DFT results

orthorhombic YMnGaO₅ (yttrium manganese gallium oxide) in Pbam, 300 K; r²SCAN+U; κ_lat (a axis): 8.6 W m-1 K-1; lattice contribution to the b-axis thermal conductivity: 11 W m-1 K-1; κL,c: 14 W m-1 K-1
orthorhombic K₂EuF₆ (potassium europium fluoride) in Immm, 300 K; DFT (r2SCAN); phonon thermal conductivity (κph): 2.1 W m-1 K-1; isotope-pure lattice thermal conductivity (LTC): 2.2 W m-1 K-1; κph with boundary scattering for 100 nm grains: 1.7 W m-1 K-1; lattice thermal diffusivity αL: 0.95 mm²/s; isochoric heat capacity per unit volume: 2.27 MJ/(m³ K); heat-capacity-weighted anharmonic linewidth (% of frequency): 5.4
tetragonal LaAgOSe in P4/nmm, 300 K; DFT (r2SCAN); κ_lat (a axis): 2.4 W m-1 K-1; lattice contribution to the b-axis thermal conductivity: 2.4 W m-1 K-1; κL,c: 0.63 W m-1 K-1
orthorhombic ordered K₀.₇₅Li₀.₂₅Si in Pnma, 300 K; DFT (r2SCAN); phonon thermal conductivity (κph): 0.57 W m-1 K-1; isotope-pure lattice thermal conductivity (LTC): 0.58 W m-1 K-1; κph with boundary scattering for 100 nm grains: 0.52 W m-1 K-1; lattice thermal diffusivity αL: 0.43 mm²/s; isochoric heat capacity per unit volume: 1.32 MJ/(m³ K); heat-capacity-weighted anharmonic linewidth (% of frequency): 4.9
trigonal W₃MoSe₂S₆ in P3m1, 600 K; r²SCAN+rVV10; phonon thermal conductivity (κph): 41 W m-1 K-1; isotope-pure lattice thermal conductivity (LTC): 45 W m-1 K-1; κph with boundary scattering for 100 nm grains: 19 W m-1 K-1; lattice thermal diffusivity αL: 19 mm²/s; isochoric heat capacity per unit volume: 2.13 MJ/(m³ K); heat-capacity-weighted anharmonic linewidth (% of frequency): 0.40
Al2SeO6 in Pnnm, at 300 K; DFT (r2SCAN); phonon thermal conductivity (κph): 27 W m-1 K-1; isotope-pure lattice thermal conductivity (LTC): 28 W m-1 K-1; κph with boundary scattering for 100 nm grains: 15 W m-1 K-1; lattice thermal diffusivity αL: 9.6 mm²/s; isochoric heat capacity per unit volume: 2.82 MJ/(m³ K); heat-capacity-weighted anharmonic linewidth (% of frequency): 0.75
orthorhombic ordered MgSe₀.₇₅S₀.₂₅ in Pmn2₁, 300 K; r²SCAN+rVV10; κ_lat (a axis): 11 W m-1 K-1; lattice contribution to the b-axis thermal conductivity: 10 W m-1 K-1; κL,c: 13 W m-1 K-1
orthorhombic SrMn₆O₁₁ (strontium manganese oxide) in Cmc2₁, 600 K; r²SCAN+U; κ_lat (a axis): 3.0 W m-1 K-1; lattice contribution to the b-axis thermal conductivity: 1.9 W m-1 K-1; κL,c: 2.1 W m-1 K-1